Simulation summary

Crystal, Space group, Theory, Excess of the least direct gap over the band gap by HSE06 with spin-orbit coupling [eV], Narrowing of HSE06's band gap by spin-orbit coupling [eV]
TlPbF3, Pm-3m, HSE06 with spin-orbit coupling, 0.80, 0.46